DFT results

formula & space group & system & theory & remark & result \\
\hline
Ge & - & point defect Nb$_{\mathrm{Ge}}$ & DFT (r2SCAN) & the spin is unsure & μ_Nb in the PAW sphere at defect charge state q = 0 0.70 μ_B; μ_Nb in the PAW sphere at defect charge state q = -1 1.24 μ_B \\
InAlP2 & P-4m2 & Nb on Al's site & DFT (r2SCAN) & the spin is unsure & μ_Nb in the PAW sphere at defect charge state q = -1 1.60 μ_B \\